DFT results

compound; case; method; remark; ¹⁷O QCC (C_Q) [MHz]
low-density amorphous InGaZnO4 (5.24 g/cm³); O atom (bonded to 2 In and 1 Ga at 1.89 to 2.10 Å), defect-free, quenched sample 3; HSE06 on r2SCAN geometries; "such values missed their lab check; a learned potential made the glass"; 5.70